Calculated properties

- RbLuTe2 (P6_3/mmc, No. 194): DFT (PBEsol) CBM effective mass 0.43 m0
- K2BaO2 (P-3m1, No. 164): DFT (PBEsol) CBM effective mass 0.39 m0
- AgTlSnCl5F (P1, No. 1): DFT (r2SCAN) (remark: doubtful) CBM effective mass 1.91 m0
- MgCd3S2Se2 (R3m, No. 160): hybrid DFT (HSE06) CBM effective mass 0.23 m0